crystal  space group  theory  shortest Co–X distance (X in the first shell) [Å]  distance from Co to its farthest first-shell neighbor [Å]
RuCo2NiSi8  P2/m  PBEsol  2.266  2.332
RuCoNi₂Si₈  Cm, No. 8  PBEsol  2.289  2.337